At the r²SCAN+D3(BJ)-ATM level, the neutral V_{Se} defect (site 5 of 5) in triclinic Hf3Sn2Se5Te5 [P1, No. 1] (30-atom supercell, referenced to the pure elements) (remark: doubtful: it includes the strain energy of another functional's geometry) shows a formation energy of 3.59 eV. According to r²SCAN+SOC, the neutral Sn_{Ca} defect (site 2 of 2) in tetragonal Ca3LaSn12 [P4/mmm, No. 123] (32-atom supercell, referenced to the pure elements) (remark: doubtful: it includes the strain energy of another functional's geometry) has a formation energy of 2.69 eV. According to hybrid DFT (HSE06), a neutral Pd vacancy (10-fold site) in Pd7InBi2Te2 [I4/mmm] (24-atom cell, from the pure elements) (remark: doubtful: it includes the strain energy of another functional's geometry) has a formation energy of 1.37 eV. According to r²SCAN+D3(BJ), a neutral F vacancy (site 1 of 3) in CsY2F7 [Cmmm] (40-atom cell, from the pure elements) has a formation energy of 6.87 eV. According to vdW-DF-cx, the neutral Te_{Ca} defect (site 2 of 2) in monoclinic Ca3Sb2S4Te2 [C2/m, No. 12] (33-atom supercell, referenced to the pure elements) (remark: doubtful: it includes the strain energy of another functional's geometry) has a formation energy of 5.89 eV. According to DFT (r2SCAN), the neutral In_{P} defect (site 1 of 2) in orthorhombic In2Ga2P3As [Amm2, No. 38] (32-atom supercell, referenced to the pure elements) has a formation energy of 2.60 eV. At the DFT-PBEsol level, the neutral Sr_{i} defect in tetragonal SrZr2Pt2 [I4/mmm, No. 139] (25-atom supercell, referenced to the pure elements) shows a formation energy of 3.45 eV. According to DFT (r2SCAN), the neutral Ge_{S} defect (4-fold site) in orthorhombic germanium monosulfide (GeS) [Amm2, No. 38] (in the germanium-rich limit, using a cell of 24 atoms) (remark: doubtful: it includes the strain energy of another functional's geometry) has a formation energy of 1.90 eV.